Calculated properties

We ran DFT-r2SCAN on the Mg_In–Hf_In center in c-In₂O₃ (energetically preferred configuration in each charge state) (remark: not checked against measurements) and found that its defect relaxation volume for q = 0 is -6.4 Å3, its min. slope of formation energy vs. (001) biaxial tensile strain across orientational variants of the defect, charge 0 is 63 meV/%, its maximum dE_f/dε over defect orientations for biaxial tensile strain in the (001) plane, charge state 0 is 73 meV/%, its strain sensitivity of the defect formation energy under [110] uniaxial tensile stress, signed minimum over orientations (q = 0) is 17 meV/% and its highest slope of formation energy vs. tensile strain among defect orientations, uniaxial stress along [110], charge 0 is 29 meV/%.

We ran DFT-PBEsol on Y/Cl co-substituted polar orthorhombic ZrO₂, Y at 6.25% of the cation sublattice and Cl at 3.12% of the anion sublattice (σ = 0, single SQS configuration, Zr₃₀Y₂O₆₂Cl₂) and found that its mean strain-clamped static permittivity, electronic plus ionic is 27.2, its static dielectric constant along the long a axis at fixed strain is 23.5, its ε_22^S (static) is 29.2 and its static dielectric constant along the polar c axis at fixed strain is 28.9.